DFT results

Compound, Theory, Remark, Result
Ba₃In/Al₂O₃ gate stack, r²SCAN with HSE06 band edges, a learned potential made the glass; doubtful, hole Schottky barrier 5.135 eV
"β-(AlₓGa₁₋ₓ)₂O₃ (x = 0.25)/β-AlGaO₃ interface, strained to β-Al₀.₂₅Ga₁.₇₅O₃ (010)", a dielectric-dependent hybrid + spin-orbit coupling, -, conduction band step from β-Al₀.₅Ga₁.₅O₃ to β-AlGaO₃ 0.608 eV; calculated band gap of β-Al₀.₅Ga₁.₅O₃ 5.513 eV; calculated band gap of β-AlGaO₃ 6.194 eV